AgBIF4 (space group C2/m)
functional: r2SCAN + spin-orbit coupling
energy separation of the spin-split valence bands: 0.00 meV
valence-band spin-splitting constant: 0.00 eV Å
energy separation of the spin-split conduction bands: 0.00 meV
linear spin-splitting coefficient of the conduction band: 0.00 eV Å

C20H14Te2 (space group C2/c)
functional: r2SCAN + spin-orbit coupling
energy separation of the spin-split valence bands: 0.00 meV
valence-band spin-splitting constant: 0.00 eV Å
energy separation of the spin-split conduction bands: 0.00 meV
linear spin-splitting coefficient of the conduction band: 0.00 eV Å

Hg3SbBr3 (space group Pm)
functional: r2SCAN + spin-orbit coupling
energy separation of the spin-split valence bands: 10 meV
valence-band spin-splitting constant: 0.75 eV Å
energy separation of the spin-split conduction bands: 8 meV
linear spin-splitting coefficient of the conduction band: 0.58 eV Å

Cs2PtSb2 (space group Cmcm)
functional: r2SCAN + spin-orbit coupling
energy separation of the spin-split valence bands: 0.00 meV
valence-band spin-splitting constant: 0.00 eV Å
energy separation of the spin-split conduction bands: 0.00 meV
linear spin-splitting coefficient of the conduction band: 0.00 eV Å

C2H7N7 (space group Pnma)
functional: r2SCAN + spin-orbit coupling
energy separation of the spin-split valence bands: 0.00 meV
valence-band spin-splitting constant: 0.00 eV Å
energy separation of the spin-split conduction bands: 0.00 meV
linear spin-splitting coefficient of the conduction band: 0.00 eV Å

Ca4N2ClF (space group R-3m)
functional: r2SCAN + spin-orbit coupling
energy separation of the spin-split valence bands: 0.00 meV
valence-band spin-splitting constant: 0.00 eV Å
energy separation of the spin-split conduction bands: 0.00 meV
linear spin-splitting coefficient of the conduction band: 0.00 eV Å

ordered CsK0.5Li0.5Se (space group Ibam)
functional: r2SCAN + spin-orbit coupling
energy separation of the spin-split valence bands: 0.00 meV
valence-band spin-splitting constant: 0.00 eV Å
energy separation of the spin-split conduction bands: 0.00 meV
linear spin-splitting coefficient of the conduction band: 0.00 eV Å

RhAsTe (space group Pca21)
functional: r2SCAN + spin-orbit coupling
energy separation of the spin-split valence bands: 88 meV
energy separation of the spin-split conduction bands: 13 meV

LaBiO3 (space group R3c)
functional: r2SCAN + spin-orbit coupling
energy separation of the spin-split valence bands: 5 meV
energy separation of the spin-split conduction bands: 280 meV
linear spin-splitting coefficient of the conduction band: 1.2 eV Å

CaGe(PO4)2 (space group C2/c)
functional: r2SCAN + spin-orbit coupling
energy separation of the spin-split valence bands: 0.00 meV
valence-band spin-splitting constant: 0.00 eV Å
energy separation of the spin-split conduction bands: 0.00 meV
linear spin-splitting coefficient of the conduction band: 0.00 eV Å

CsRb2Ca2Cl7 (space group I4/mmm)
functional: r2SCAN + spin-orbit coupling
energy separation of the spin-split valence bands: 0.00 meV
valence-band spin-splitting constant: 0.00 eV Å
energy separation of the spin-split conduction bands: 0.00 meV
linear spin-splitting coefficient of the conduction band: 0.00 eV Å

MgTi2O5 (space group C2/c)
functional: r2SCAN + spin-orbit coupling
energy separation of the spin-split valence bands: 0.00 meV
valence-band spin-splitting constant: 0.00 eV Å
energy separation of the spin-split conduction bands: 0.00 meV
linear spin-splitting coefficient of the conduction band: 0.00 eV Å

KSnSb (space group P63mc)
functional: r2SCAN + spin-orbit coupling
energy separation of the spin-split valence bands: 95 meV
valence-band spin-splitting constant: 1.3 eV Å
energy separation of the spin-split conduction bands: 13 meV

C4H12Cl4N2Pt (space group Cmce)
functional: r2SCAN + spin-orbit coupling
energy separation of the spin-split valence bands: 0.00 meV
valence-band spin-splitting constant: 0.00 eV Å
energy separation of the spin-split conduction bands: 0.00 meV
linear spin-splitting coefficient of the conduction band: 0.00 eV Å

ordered KTe0.5Se1.5 (space group P21/c)
functional: r2SCAN + spin-orbit coupling
energy separation of the spin-split valence bands: 0.00 meV
valence-band spin-splitting constant: 0.00 eV Å
energy separation of the spin-split conduction bands: 0.00 meV
linear spin-splitting coefficient of the conduction band: 0.00 eV Å

Fr5NpO6 (space group C2/m)
functional: r2SCAN + spin-orbit coupling
energy separation of the spin-split valence bands: 0.00 meV
valence-band spin-splitting constant: 0.00 eV Å
energy separation of the spin-split conduction bands: 0.00 meV
linear spin-splitting coefficient of the conduction band: 0.00 eV Å

CdAlSbSe (space group R3m)
functional: r2SCAN + spin-orbit coupling
energy separation of the spin-split valence bands: 0.00 meV
energy separation of the spin-split conduction bands: 0.00 meV
linear spin-splitting coefficient of the conduction band: 0.11 eV Å

Tl2Ni3PtS6 (space group P-3m1)
functional: r2SCAN + spin-orbit coupling
energy separation of the spin-split valence bands: 0.00 meV
valence-band spin-splitting constant: 0.00 eV Å
energy separation of the spin-split conduction bands: 0.00 meV
linear spin-splitting coefficient of the conduction band: 0.00 eV Å

RbY2CuS4 (space group Cmcm)
functional: r2SCAN + spin-orbit coupling
energy separation of the spin-split valence bands: 0.00 meV
valence-band spin-splitting constant: 0.00 eV Å
energy separation of the spin-split conduction bands: 0.00 meV
linear spin-splitting coefficient of the conduction band: 0.00 eV Å

C5H6ClN3O2 (space group P-1)
functional: r2SCAN + spin-orbit coupling
energy separation of the spin-split valence bands: 0.00 meV
valence-band spin-splitting constant: 0.00 eV Å
energy separation of the spin-split conduction bands: 0.00 meV
linear spin-splitting coefficient of the conduction band: 0.00 eV Å

ordered Rb0.5K0.5InI2 (space group P2/m)
functional: r2SCAN + spin-orbit coupling
energy separation of the spin-split valence bands: 0.00 meV
valence-band spin-splitting constant: 0.00 eV Å
energy separation of the spin-split conduction bands: 0.00 meV
linear spin-splitting coefficient of the conduction band: 0.00 eV Å

AgAlS2 (space group R3m)
functional: r2SCAN + spin-orbit coupling
energy separation of the spin-split valence bands: 13 meV
energy separation of the spin-split conduction bands: 0.00 meV

Rb2Ga2O(OH)6 (space group Aea2)
functional: r2SCAN + spin-orbit coupling
energy separation of the spin-split valence bands: 3 meV
energy separation of the spin-split conduction bands: 0.00 meV

K2ZrW3O12 (space group R-3m)
functional: r2SCAN + spin-orbit coupling
energy separation of the spin-split valence bands: 0.00 meV
valence-band spin-splitting constant: 0.00 eV Å
energy separation of the spin-split conduction bands: 0.00 meV
linear spin-splitting coefficient of the conduction band: 0.00 eV Å

GeN4H10F6 (space group P21/c)
functional: r2SCAN + spin-orbit coupling
energy separation of the spin-split valence bands: 0.00 meV
valence-band spin-splitting constant: 0.00 eV Å
energy separation of the spin-split conduction bands: 0.00 meV
linear spin-splitting coefficient of the conduction band: 0.00 eV Å

Rb3KBe2F8 (space group P-3m1)
functional: r2SCAN + spin-orbit coupling
energy separation of the spin-split valence bands: 0.00 meV
valence-band spin-splitting constant: 0.00 eV Å
energy separation of the spin-split conduction bands: 0.00 meV
linear spin-splitting coefficient of the conduction band: 0.00 eV Å

Rb3OI (space group P63/mmc)
functional: r2SCAN + spin-orbit coupling
energy separation of the spin-split valence bands: 0.00 meV
valence-band spin-splitting constant: 0.00 eV Å
energy separation of the spin-split conduction bands: 0.00 meV
linear spin-splitting coefficient of the conduction band: 0.00 eV Å

K4Li2TiGe4O13 (space group P4nc)
functional: r2SCAN + spin-orbit coupling
energy separation of the spin-split valence bands: 0.00 meV
energy separation of the spin-split conduction bands: 0.00 meV

K2LiCdBr5 (space group Cmc21)
functional: r2SCAN + spin-orbit coupling
energy separation of the spin-split valence bands: 0.00 meV
valence-band spin-splitting constant: 0.05 eV Å
energy separation of the spin-split conduction bands: 0.00 meV

Na5PaO5 (space group C2/m)
functional: r2SCAN + spin-orbit coupling
energy separation of the spin-split valence bands: 0.00 meV
valence-band spin-splitting constant: 0.00 eV Å
energy separation of the spin-split conduction bands: 0.00 meV
linear spin-splitting coefficient of the conduction band: 0.00 eV Å

TlCdVO4 (space group P21/m)
functional: r2SCAN + spin-orbit coupling
energy separation of the spin-split valence bands: 0.00 meV
valence-band spin-splitting constant: 0.00 eV Å
energy separation of the spin-split conduction bands: 0.00 meV
linear spin-splitting coefficient of the conduction band: 0.00 eV Å

Cu2SiS3 (space group Fdd2)
functional: r2SCAN + spin-orbit coupling
energy separation of the spin-split valence bands: 0.00 meV
valence-band spin-splitting constant: 0.06 eV Å
energy separation of the spin-split conduction bands: 0.00 meV